Crystal; Space group; System; Method; Remark; Result; experimental value
TaMnNiRh; I-4m2; -0.75% uniaxial strain along [001]; HSE06 hybrid DFT; doubtful: it relaxed to a cell whose proportions differ from the given one's by over 8%; mean atomic volume 14.2 A^3/atom; -
monoclinic GeMoSe₃Te; Pm; -; rev-vdW-DF2; -; mean atomic volume 23.5 A^3/atom; -
Lu3NbO7; Cmcm; -; DFT (PBEsol); -; mean atomic volume 12.3 A^3/atom; -
trigonal ordered PbCd₀.₅Hg₀.₅Se₂; P3m1; -; DFT-LDA; doubtful: it includes the strain energy of another functional's geometry; heat of formation -0.28 eV per atom; -
tetragonal tungsten digermanide; I4/mmm; +1.2% biaxial strain in the (001) plane; r2SCAN meta-GGA; -; "lattice parameter a 3.363 angstrom; unit cell dimension c 8.139 angstrom; mass density 11.87 g/cm^3; average nearest-neighbor distance 2.668 angstrom; shortest Ge nearest-neighbour distance 2.641 angstrom; longest Ge bond length in the first coordination shell 2.774 angstrom"; "WGe2 (MoSi2 type, I4/mmm): a = 3.337, c = 8.276 Å (W-rich limit of homogeneity range, quenched from 77 kbar synthesis, X-ray powder diffraction); unstrained WGe2 (MoSi2 type, I4/mmm): density = 12.1 g/cm³ (X-ray density, Ge-rich limit of homogeneity range, X-ray powder diffraction)"
cubic VCo; Pm-3m; +1% uniaxial strain along [110]; MEAM (force field); -; mean atomic volume 11.4 A^3/atom; -
SrVF6; R-3m; no spin; DFT (PBEsol); -; mean atomic volume 12.6 A^3/atom; -
Mn5Co2Ni5; C2/m; -; DFT (PBEsol); doubtful; mean distance d_avg of the 12 nearest atoms from the Mn site 2.491 angstrom; -
InTe2; P-3m1; -; rev-vdW-DF2; -; "electronic density of states near the Fermi level (within about 0.2 eV) 0.600 states/eV per atom; mean magnitude of the group velocity on the Fermi surface 7.267 10⁵ m/s; polycrystalline shear modulus in the Voigt-Reuss-Hill approximation 15.77 GPa; Young's modulus (Voigt–Reuss–Hill average) 42.36 GPa; elastic tensor component C11 68.42 GPa; elastic tensor component C12 31.80 GPa"; -
tetragonal AlSr₂BaO₄F; I4/mcm; -2.4% biaxial strain in the (110) plane, other dimensions held; HSE06 hybrid DFT; -; effective mass of electrons 1.09 m_0; -
trigonal Pb₃Mg₃Se₅Te; P3m1; -; HLE16; -; harmonic average of the effective mass of holes over crystal directions 1.576 m_0; -
orthorhombic Ir₂MnTa; Pmmm; +1.5% biaxial strain in the (001) plane; r2SCAN meta-GGA; not the ground state; magnetic moment per atom 0.11 μB per atom; -
Na2CuSbS4; Amm2; +1.5% biaxial strain in the (001) plane; DFT (PBEsol); -; mean atomic volume 25.0 A^3/atom; -
alpha-B; R-3m; +0.8% uniaxial strain along [11-20]; TASK; -; harmonic average of the effective mass of holes over crystal directions 0.241 m_0; unstrained B (β-rhombohedral, R-3m): hole mass = 1.8 m_e
C7H6N2; P21; at 2 GPa; DFT-LDA; doubtful; effective mass of electrons 2.87 m_0; -
tetragonal ZnPt₂Co; P4mm; -; HSE06 hybrid DFT; -; calculated bandgap energy 0.00 eV; -
orthorhombic Cu₂TlCsBr₄; I222; on the lattice of CsTlCu2Cl4; r2SCAN meta-GGA; -; "average nearest-neighbor distance 2.521 angstrom; first-shell ⟨d⟩ at the Br site 2.253 angstrom"; -
Ruddlesden–Popper bilayer strontium ruthenate; I4/mmm; +1% biaxial strain in the (110) plane; HISS; -; calculated bandgap energy 0.00 eV; -
rhombohedral ordered Sn₃.₅Si₂.₅Pb; R3m; -; BEEF-vdW; doubtful: it includes the strain energy of another functional's geometry; heat of formation 0.27 eV per atom; -
CdMnTe2; Cm; +2% biaxial strain in the (001) plane, other dimensions held; DFT (PBEsol); -; "highest spin moment of any atom 4.169 Bohr magnetons; energy relative to the unstrained structure 7.042 meV per atom; average in-plane stress (tensile positive) 1.750 GPa"; -
monoclinic PtYSiGe; C2/m; -; MACE-MPA-0 (machine-learned potential); -; heat of formation -0.89 eV per atom; -
Mn2CoSi; F-43m; -; SOGGA; -; magnetic moment per atom 0.75 μB per atom; -
monoclinic GaZnAgSe₃; Cm; +1.5% uniaxial strain along [010], other dimensions held; HSE06 hybrid DFT; -; "average nearest-neighbor distance 2.459 angstrom; shortest Se nearest-neighbour distance 2.369 angstrom; longest Se bond length in the first coordination shell 2.677 angstrom"; -
monoclinic C₆H₄BrNO; P2₁; at 2 GPa; r²SCAN+D3(BJ); doubtful; harmonic average of the effective mass of holes over crystal directions 4.254 m_0; -
trigonal ordered GaP₀.₅Sb₀.₅; P3m1; P3m1 order with 12% unlike pairs; r2SCAN meta-GGA; -; "mass density 4.970 g/cm^3; average nearest-neighbor distance 2.466 angstrom; lattice parameter a 4.088 angstrom; unit cell dimension c 26.98 angstrom"; -
triclinic PtCrF₆; P-1; -; r2SCAN meta-GGA; -; "transverse acoustic velocity vT in polycrystalline form 2.196 km/s; θD from the mean sound velocity 315.0 K"; -
Nb2CN; P-3m1; +0.75% biaxial strain in the (10-10) plane; r2SCAN meta-GGA; -; calculated bandgap energy 0.00 eV; -
tetragonal InPt₅Ge; P4/mmm; -; r²SCAN+SOC; doubtful: it includes the strain energy of another functional's geometry; heat of formation -0.40 eV per atom; -
cubic In₄Au₉; P-43m; +1.5% biaxial strain in the (001) plane; r2SCAN meta-GGA; -; "mass density 14.89 g/cm^3; average nearest-neighbor distance 2.821 angstrom; shortest In nearest-neighbour distance 2.800 angstrom; longest In bond length in the first coordination shell 3.217 angstrom; out-of-plane strain normal to (001) -1.703 %"; unstrained In4Au9 (Al4Cu9 type, P-43m): density = 15.6 g/cm³
tetragonal NiAgCo₂; P4/mmm; -; MACE-MPA-0 (machine-learned potential); -; lowest Γ-point phonon frequency excluding acoustic modes (imaginary reported as negative) 72.72 1/cm; -
monoclinic VHf₂; C2/m; -; r2SCAN meta-GGA; -; heat of formation 0.11 eV per atom; -
orthorhombic Rh₄La₃Ge₄; Immm; +3% biaxial strain in the (001) plane; SCAN+rVV10; -; calculated bandgap energy 0.00 eV; -